Simulation summary

DFT-r2SCAN predicts that a Zn atom (bonded to 4 O; 3.15 Å from the defect) at an O vacancy with one H 3.2 Å away (charge -1; as H on metal; the missing O was bonded to 1 In, 1 Ga and 1 Zn; the metals nearest to the vacant site are In at 1.7 Å, In at 2.0 Å, In at 2.3 Å, Zn at 2.3 Å and Zn at 3.7 Å) in amorphous 5:1:6 indium-gallium-zinc oxide (remark: such values missed their lab check; a learned potential made the glass; the structure isn't a minimum in HSE06; metals trap two of the electrons, and in HSE06 such forms are almost never as stable as charge +1) has a nuclear quadrupole coupling constant C_Q of ⁶⁷Zn of 41.9 MHz and a η (EFG) of 0.53.
LAK on r2SCAN geometries predicts that a Zn atom (bonded to 4 O; 3.13 Å from the defect) at an O vacancy holding one H (charge +1; as H on metal; the missing O was bonded to 3 In and 1 Zn; nearest metals In at 2.0 Å, Zn at 2.2 Å, In at 2.2 Å, In at 2.7 Å and Zn at 3.3 Å) in amorphous In-Zn oxide (In:Zn = 2:1) (remark: such values missed their lab check; a learned potential made the glass) has a nuclear quadrupole coupling constant C_Q of ⁶⁷Zn of 25.9 MHz.
LAK on r2SCAN geometries gives a Zn atom (bonded to 4 O; 2.62 Å from the defect) at an O vacancy holding one H (charge +1; as H on metal; the missing O was bonded to 1 Ga and 3 Zn; nearest metals Zn at 1.8 Å, Zn at 1.8 Å, Zn at 2.7 Å, Zn at 2.9 Å and Ga at 2.9 Å) in amorphous 1:3:6 indium-gallium-zinc oxide (remark: such values missed their lab check; a learned potential made the glass; includes a lasting rearrangement of the glass) a nuclear quadrupole coupling constant C_Q of ⁶⁷Zn of 28.5 MHz.
HSE06 on r2SCAN geometries gives a Zn atom (with a share of the trapped electrons; neighbours O at 1.95, 2.01 and 2.07 Å; nearest metal Zn at 2.53 Å; 1.65 Å from the defect) at an O vacancy (charge 0; the missing O was bonded to 1 In and 3 Zn; nearest metals Zn at 1.5 Å, Zn at 1.7 Å, Zn at 1.8 Å, In at 2.8 Å and In at 2.9 Å) in amorphous In-Zn oxide (In:Zn = 1:2) (remark: such values missed their lab check; a learned potential made the glass) a nuclear quadrupole coupling constant C_Q of ⁶⁷Zn of 10.2 MHz and a η (EFG) of 0.70.